Calculated properties

tetragonal BTO [P4mm], Li at the Ti position
functional: DD-RSH-CAM
remark: the perfect host is probably unstable at 0 K; this charge state isn't settled
d_NN(Li–O) at q = +1: 1.87 Å
magnitude of the Li displacement from its lattice site for defect charge +1: 0.63 Å
d_NN(Li–O) at q = 0: 1.87 Å
magnitude of the Li displacement from its lattice site for defect charge 0: 0.60 Å
d_NN(Li–O) at q = -3: 2.14 Å
magnitude of the Li displacement from its lattice site for defect charge -3: 0.02 Å

Aurivillius-phase SrBi2Ta2O9 [Cmc21], Li on Sr's site
functional: r²SCAN
d_NN(Li–O) at q = +1: 2.15 Å
magnitude of the Li displacement from its lattice site for defect charge +1: 0.44 Å
d_NN(Li–O) at q = 0: 2.04 Å
magnitude of the Li displacement from its lattice site for defect charge 0: 0.74 Å

orthorhombic MgZnO2 [Pmc2_1], Li at the Zn position, an ordered alloy
functional: r²SCAN
d_NN(Li–O) at q = 0: 1.91 Å
magnitude of the Li displacement from its lattice site for defect charge 0: 0.19 Å